First-principles data

DD-r²SCAN predicts that a substitutional Si impurity at the Al site paired with the Al vacancy in wurtzite AlN in P63mc, hexagonal (global-minimum configuration found for each charge state) (remark: not checked against measurements) has a relaxation volume in charge state -1 with the Fermi level at the valence band maximum of 1.0 Å^3, a ΔV_rel (q = -1, EF = EC) of -6.1 Å^3, a slope of defect formation energy vs. (001) biaxial tensile strain, charge state -1, Fermi level at VBM of -147 meV/%, a rate of change of the formation energy with uniaxial-stress tensile strain along [100], q = -1, Fermi energy at the valence band edge, lowest value over orientations of -71 meV/% and a max ∂E_form/∂ε for [100] uniaxial stress, tension positive, maximum taken over orientations, charge state q = -1, εF = VBM of -27 meV/%.
DFT (r2SCAN) predicts that a B interstitial in Al3Ti in I4/mmm, tetragonal (lowest-energy site, B coordinated by 5 Al and 1 Ti) (remark: rough, from a coarse k-mesh) has a trace of the relaxation volume tensor of 3.5 Å^3.